At the optB88-vdW level, post-perovskite MgGeO3 [Cmcm, orthorhombic] ((001) plane strained biaxially by +1%) (remark: doubtful) shows a hole mass (harmonic mean over directions) of 1.701 m_e.

At the r2SCAN+D3(BJ) level, TaW3Se8 [P-6m2, hexagonal] shows a density of 9.025 g/cm³, a mean distance to the nearest neighbour of 2.545 Å, a lattice constant a of 3.338 Å, a lattice constant c of 26.01 Å and a mean distance from the Ta site to its 6 nearest neighbours of 2.568 Å.

According to DFT-r2SCAN, Hf3Pd2Al3 [P-62m] has a lattice constant a of 7.128 Å, a lattice constant c of 3.318 Å, a density of 9.432 g/cm³, a mean distance to the nearest neighbour of 2.762 Å, a shortest distance from Hf to its first shell of neighbours of 2.730 Å and a longest distance from Hf to its first shell of neighbours of 3.318 Å.

According to DFT (LDA), Ca4AsSe2Cl [I4/mmm, tetragonal] has a formation energy of -2.09 eV per atom.